PBEsol predicts that the band of the antisymmetric Si-O stretch of O bonded to two Si (one mode per cell) at the reacting site before the step Si-O-H* + HfCl4 → Si-O-HfCl3* + HCl (earlier: SiCl4 binds at O-H and loses Cl as HCl, then H2O replaces the grafted group's Cl with OH, releasing HCl (three times)) on α-cristobalite SiO2(101) surface with 4.9 single silanol groups per nm² (lateral cell size 1.6 nm²) has a d_avg of the bonds involved in the stretching mode of 1.616 Å.
r2SCAN+rVV10 predicts that an O atom (bonded to H and C, and to Hf of the surface; donating an H bond to O) of intact adsorbed iPrOH on hydroxyl-covered m-HfO2(-111) with terminal OH at 2.3/nm², bridging OH at 2.3/nm² and H2O at 2.3/nm² (coverage 0.76 × 10¹⁴ cm⁻²) has a length of the O–H bond of 0.99 Å, a length of the O–C bond of 1.45 Å, an adsorbate–substrate bond distance d(O–Hf) of 2.31 Å, a H-to-acceptor separation in the H bond donated to oxygen of 1.75 Å and a vertical offset Δz from the highest non-H atom of the pre-adsorption surface of 0.3 Å.